{"compound": "orthorhombic TaPtCu2", "space_group": "Pmmn", "method": "r²SCAN", "electronic DOS in a window of about ±0.2 eV centered on the Fermi energy [states/eV per atom]": 0.409}
{"compound": "monoclinic Pd5NiGe4", "space_group": "Pm", "method": "MS0", "electronic DOS in a window of about ±0.2 eV centered on the Fermi energy [states/eV per atom]": 0.189}